Calculated properties

With PET-OMAD-S (machine-learned potential), we obtain for aurostibite (AuSb2) (remark: without LO-TO splitting) a highest optical phonon frequency at Γ of 158 1/cm.
Calculations on NaLi5S3 in Imm2 with r²SCAN yield a calculated E_gap of 3.94 eV.